Calculated properties

| Formula | Space group | Case | Functional | Remark | Result |
|---|---|---|---|---|---|
| polar orthorhombic ZrO2 (space group 29) with cation-site Mn at 9.38% and compensating O vacancies on 4.69% of the O sublattice | - | stress-free, one Zr29Mn3O61 SQS, monodomain, 1 = long axis, 3 = polarization direction with fluorite as the nonpolar reference | r²SCAN+rVV10 | not checked against measurements; a more distorted form of the stress-free polar phase is lower | piezoelectric modulus d33 -1.0 pm/V; piezoelectric modulus d31 2.0 pm/V; piezoelectric modulus d32 -3.1 pm/V; piezoelectric modulus d15 3.6 pm/V; piezoelectric modulus d24 14.4 pm/V; d33,f with in-plane substrate clamping, along c -1.55 pm/V |
| 2H-MoS2 (P63/mmc) with Ta on 12.5% of the Mo sites (2.3×10²¹ cm⁻³) | - | bulk layered crystal, periodic array of neutral dopants, at the undoped r2SCAN+rVV10 lattice, no spin-orbit coupling | TASK on r²SCAN+rVV10 geometries | not checked against measurements | dopant scattering strength for holes 0.90 eV from the band edge at scattering vector 1.14 Å⁻¹, as rms matrix element times cell volume 70 eV Å³ |
| L12 scandium trialuminide | Pm-3m, cubic | P_{Al} defect | r2SCAN meta-GGA | not checked against measurements | defect relaxation volume -3.0 Å3; lowest (most negative or least positive) strain derivative of the formation energy among defect orientations, (001) biaxial tension 6 meV/%; upper bound over defect orientations of the formation energy change per unit tensile biaxial strain in the (001) plane 72 meV/%; strain sensitivity of the defect formation energy under [100] uniaxial tensile stress, signed minimum over orientations -25 meV/%; dE_f/dε for uniaxial stress ∥ [100] (ε > 0 in tension, max. over orientations) 30 meV/% |
| quartz (silicon dioxide) | P3221, trigonal | O_{i}–Hf_{Si}, spin-1/2 center with charge -1 and roughly C1 symmetry | PBEsol on HSE06 geometries | - | total hafnium spin population -0.01 electrons; total oxygen spin population 1.02 electrons; total silicon spin population -0.01 electrons |
| shorted FeCAP made of (001)-oriented Pca21 Hf0.5Zr0.5O2 and W(110) electrodes | - | 8 cation layers thick, ordered alloy, bcc W strained to match the film, abrupt interfaces, single domain, polarization referenced to cubic fluorite | LDA on r²SCAN+rVV10 geometries | not checked against measurements | internal electric field along the film normal (positive along the polarization) 1.3 MV/cm |
| freestanding (-111)-oriented monoclinic Hf0.5Zr0.5O2 (P21/c) thin film with a thickness of 2 cation layers | - | alternating Hf and Zr planes, 4 O per surface per 44 Å² cell replaced by 2 F each | r²SCAN+rVV10 | not checked against measurements; it may have no barrier to the lower form; only metastable | average bond length in cation layer 1 from the surface with the higher vacuum level 2.092 Å; average bond length in cation layer 2 from the surface with the higher vacuum level 2.089 Å |
| CH3O* → HCHO* + H* on Mo(110) | - | - | r²SCAN+rVV10//rev-vdW-DF2 | not checked against measurements | reaction energy at infinite separation of the adsorbed species -0.32 eV |
| β-silicon nitride | - | P_{N} defect, energetically preferred configuration in each charge state | HSE06 hybrid DFT | its two charges lie on unlike sites or axes; not checked against measurements | transition level (+2/0) above E_v 1.61 eV; pressure coefficient of ε(+2/0) − E_V -5 meV/GPa; pressure coefficient of the (+2/0) transition level relative to the conduction band, as depth below the CBM 19 meV/GPa |
| BH2F adsorbed on Ru(0001) | - | - | optB88-vdW//rev-vdW-DF2 | the same calculation in rev-vdW-DF2 missed its lab check on binding energies; a bond is so stretched that an adsorbate may be little more than its pieces | harmonic ΔG_ads at 200 °C, 10 Pa -0.91 eV; harmonic ΔG_ads at 300 °C, 10 Pa -0.67 eV; harmonic ΔG_ads at 400 °C, 10 Pa -0.44 eV |
| non-crystalline HfO2 carrying 6.7 OH per nm² of surface | - | surface O atom (bonded to H and Hf, and to Ga of the adsorbate; donating an H bond to O; 1.3 Å below the adsorbate-free surface's top heavy atom) beside intact adsorbed GaEt3, coverage = 0.84/nm2 | r²SCAN on r²SCAN+rVV10 geometries | one small patch, and a learned potential made the glass | Bader charge on O in the ground state -1.33 e; Bader charge of O with the core hole (hole charge included) -1.03 e |
| ruthenium aluminide | Pm-3m, cubic | Pd_{Ru} defect | PBEsol + defect scattering theory | not checked against measurements | residual resistivity per atomic percent in the dilute limit 1.92 μΩ cm per at.% |
| bare Si0.5Ge0.5(100), with buckled dimers (p(2×2)) | - | SiH3Cl adsorbed, 1.22 nm² cell, gas at 10 Pa | transition-state theory on rev-vdW-DF2//r²SCAN+rVV10 | not checked against measurements; one random arrangement of the alloy | log10 of the equilibrium fractional coverage by the intact molecule at 250 °C, ignoring reactions -7.8 |
| V_O in a-Ga-Zn-O (Ga:Zn = 1:5) | - | S7 (150-atom structural model) | DD-PBE0 + transition-state theory with r²SCAN prefactors | a learned potential made the glass; not checked against measurements; corrected for the glass's own relaxation | Arrhenius E_a of defect diffusivity D, charge +2, 100–400 °C 1.50 eV; log10 of the frequency factor D_0 for diffusion in cm²/s, charge +2, 100–400 °C -1.6 |
| amorphous InGaZnO4 (cooled at 3 K/ps) | - | O atom (bonded to 1 In and 3 Zn at 1.94 to 2.23 Å), defect-free, quenched sample 8 | HSE06 on r²SCAN geometries | such values missed their lab check; a learned potential made the glass | ¹⁷O quadrupolar coupling constant C_Q -2.31 MHz |
| the gas-phase dissociative electron attachment e⁻ + ZnCl(Me-amd) → ZnCl⁻ + Me-amd | - | Me-amd: N,N'-dimethylacetamidinato | B2GP-PLYP-D3(BJ)//ωB97X-D3(BJ) | not checked against measurements | thermochemical threshold E_th(0 K) 1.73 eV |
| Ba-doped m-HfO2 (P21/c), 3.12 cat% Ba, with 1.56% compensating O vacancies | - | epitaxially strained to the (111) plane of the polar phase at +1% biaxial strain, in its own lowest-energy orientation, single Hf31BaO63 SQS | r2SCAN meta-GGA | not checked against measurements | shortest pseudocubic lattice parameter 4.938 Å; intermediate axis length of the pseudocubic unit cell 5.113 Å; length of the longest pseudocubic cell edge 5.300 Å |
| solid Hf(C5H5)2(OMe)Cl | - | molecular crystal, space group Pbca, 8 formula units per primitive cell, hypothetical packing copied from the Ti analogue | rev-vdW-DF2 | this method missed its lab check on differences between like compounds; this functional's sublimation energies depend on the pseudopotentials | sublimation energy excluding zero-point and thermal contributions 112.8 kJ mol⁻¹; estimated sublimation enthalpy ΔH_sub at 298 K (static ΔE_sub − 2RT) 107.8 kJ mol⁻¹; crystal dissociation energy into unrelaxed monomers 117.4 kJ mol⁻¹; energy change on relaxing an isolated molecule from its crystal geometry -4.6 kJ mol⁻¹ |
| D022 Ga3Ta | - | r²SCAN geometry | HSE06 hybrid DFT | - | (ρ₀λ)_a, constant mean free path 53.9 ×10⁻¹⁶ Ω m²; product of bulk resistivity and electron mean free path for current along c, with constant mean free path 48.0 ×10⁻¹⁶ Ω m²; ρ_0λ from the directionally averaged conductivity in the constant-mean-free-path approximation 51.8 ×10⁻¹⁶ Ω m² |
| monoclinic zirconium dioxide | P21/c, monoclinic | Sb_{Zr} defect, N_defect = 1e20 cm^-3, charge state +1, free-carrier scattering omitted | HSE06 (partly with r²SCAN force constants) + T-matrix and Boltzmann transport | the same calculation in r2SCAN missed its lab check on dopants that give free carriers; the defect's scattering is probably a little low; the host's anharmonic force constants fit less well than usual | mode-averaged phonon-defect scattering rate at ν = 1.5 THz 7.7 ns⁻¹; mode-averaged phonon-defect scattering rate at ν = 2 THz 60 ns⁻¹; mode-averaged phonon-defect scattering rate at ν = 3 THz 57 ns⁻¹; mode-averaged phonon-defect scattering rate at ν = 4 THz 51 ns⁻¹; mode-averaged phonon-defect scattering rate at ν = 6 THz 57 ns⁻¹; mode-averaged phonon-defect scattering rate at ν = 8 THz 81 ns⁻¹ |
| rhodium pentafluoride | P21/c, monoclinic | - | rev-vdW-DF2 | open d shells are described poorly without a U; only collinear orders in a small cell were searched | total magnetic moment per formula unit 2 μ_B; site magnetic moment (max.) 1.10 μ_B |
| hydroxylated w-ZnO(0001) with 5.6 bridging OH nm⁻² | - | reaction O-H* + Hf(NMe2)4 → O-Hf(NMe2)3* + HNMe2 (Hf(NMe2)4 = tetrakis(dimethylamido)hafnium), surface cell area 1.08 nm² | rev-vdW-DF2//r²SCAN+rVV10 | r2SCAN+rVV10 missed its lab check on barriers; crowded by its periodic images; includes a rearrangement of the surface; the polar slab has an unscreened field | activation barrier relative to the adsorbed state 0.35 eV |
| hydrogenated amorphous silicon carbonitride (a-SiCN:H, 39 at.% H, Si36N22C28H54 cell) | - | reaction Si-H + H2S → Si-SH + H2 of one molecule with one Si-H bond, at one 1.49 Å bond picked as typical, with the attacked Si bonded to H at 1.49, N at 1.74, N at 1.75 and C at 1.88 Å, and the leaving H to 1 Si | PBE0-D3(BJ) on r²SCAN+rVV10 geometries | barely checked against measurements; the glass is a bond-switching model; probably about 0.2 eV too low, to judge by coupled cluster on molecules | saddle-point energy (isolated molecule + pristine glass taken as zero) 1.90 eV; reaction barrier measured from the molecule's most stable state beside the bond 2.22 eV |
| In-Ga-Zn oxide (amorphous, 3:1:2 metal atomic ratio) | - | In atom (bonded to 5 O and 1 H; to 6 O without the defect; 2.20 Å from the defect) at an O vacancy holding one H (charge +1; as H on metal; the missing O was bonded to 3 In; nearest metals In at 2.0 Å, In at 2.0 Å, In at 2.2 Å, Ga at 3.5 Å and Zn at 3.7 Å) | r2SCAN meta-GGA | not checked against measurements; a learned potential made the glass; without the cell's charged background, about 0.2 eV higher per unit of positive charge; with the core hole its sign may differ | initial-state contribution to the In 1s binding energy shift from the average over In atoms in the defect-free film 0.73 eV; In 1s binding energy shift in the initial-state approximation, relative to the same atom without the defect 0.67 eV |
| reaction SiBr* → Br* + Si* on Si-terminated hexagonal MoSi2(10-11) | - | - | RPBE//rev-vdW-DF2 | - | activation energy (E_a) relative to the adsorbed reactant state 0.63 eV |
| CuAu-ordered GaAlAs2 | P-4m2 | P on Ga's site, an ordered alloy, with the pure elements as reservoirs | HSE06 hybrid DFT | not checked against measurements | formation energy with the Fermi level at midgap 2.75 eV; lowest-formation-energy charge state at midgap 1 e; ΔE_f(q = +2) with the Fermi energy at the VBM 1.05 eV; ΔE_f(q = +1) with the Fermi energy at the VBM 1.83 eV; ΔE_f(q = 0) with the Fermi energy at the VBM 2.89 eV; ΔE_f(q = -1) with the Fermi energy at the VBM 4.61 eV |
| non-crystalline In-Zn oxide of metal composition In:Zn = 1:1 | - | In atom (bonded to 6 O; 3.94 Å from the defect) at an O vacancy (charge 0; the missing O was bonded to 2 In and 3 Zn; nearest metals Zn at 1.7 Å, In at 2.0 Å, Zn at 2.2 Å, Zn at 2.6 Å and In at 2.6 Å) | LAK on r²SCAN geometries | such values missed their lab check, which had only other elements; a learned potential made the glass | ¹¹⁵In quadrupolar coupling constant C_Q 134 MHz |
| decomposition of chemisorbed or physisorbed AlH(CH3)F to surface-bound AlH(CH3) and F on Al/Rh-terminated RhAl(110) | - | - | harmonic transition-state theory on rev-vdW-DF2 | this method missed its lab check on barriers; the saddle has no imaginary mode on a rigid slab | log10(k_f/s⁻¹) at 200 °C 2.8; log10(k_f/s⁻¹) at 300 °C 4.6; log10(k_f/s⁻¹) at 400 °C 5.9; log10 of the reaction probability per gas-surface collision at 300 °C 0.0 |
| substitutional carbon on the silicon site in the vicinity of the polar-face 4H-SiC/SiO2 interface | - | in 4H-SiC, 1.4 Å from C-face SiO2/4H-SiC(000-1) interface 2, site coordinated by 4 C | HSE06 hybrid DFT | one site in one model; includes a wider rearrangement of the stack; this method missed its lab check | Hubbard U of the defect level, U_eff, with q = +1 as the middle charge state -1.19 eV; Hubbard U of the defect level, U_eff, with q = -1 as the middle charge state -0.31 eV |
| In-Ga-Zn oxide (amorphous, 2:1:1 metal atomic ratio) | - | In atom (bonded to 5 O; 2.23 Å from the defect) at an O vacancy (charge +2; the missing O was bonded to 3 In and 1 Zn; nearest metals Zn at 2.1 Å, In at 2.2 Å, In at 2.8 Å, In at 2.9 Å and Ga at 3.1 Å) | r2SCAN meta-GGA | not checked against measurements; a learned potential made the glass; includes a lasting rearrangement of the glass; without the cell's charged background, about 0.2 eV higher per unit of positive charge; with the core hole its sign may differ | initial-state contribution to the In 1s binding energy shift from the average over In atoms in the defect-free film 0.04 eV; In 1s binding energy shift in the initial-state approximation, relative to the same atom without the defect 0.14 eV |
| diamond cubic Si | Fd-3m | Cl on Si's site, charge +2, spin 1/2, about C2v symmetry, nucleus: Si with 4 Si at 2.35 to 2.36 Å, 5.68 Å from the atom with the most spin, mean of 2 alike | r²SCAN on HSE06 geometries | - | Voronoi spin population of the atom 0.005 electrons |
| one Au atom on free-standing monolayer 1H-MoS2 with O in place of one S of the upper face | - | where it lands from below | r²SCAN+rVV10 | this method missed its lab check | Δz from the sheet mid-plane (positive upward) -3.83 Å |
| short-circuited W(110)/wurtzite AlN(0001)/W(110) capacitor | - | sharp-interface monodomain model, 8 cation planes, W (bcc, Im-3m) strained to the film's in-plane cell | r²SCAN+rVV10 | not checked against measurements | min. principal electrode strain for lattice matching to the film (tensile > 0) -1.7 %; maximum in-plane principal strain applied to the electrode to match the film (positive for tension) 0.4 % |